Computed values

crystal, symmetry, method, ΔEf [eV/atom]
F2OSn2, "P21/m, monoclinic", r2SCAN+rVV10, -2.0
CeO4Ti, "I41/amd, tetragonal", r2SCAN+rVV10, -3.5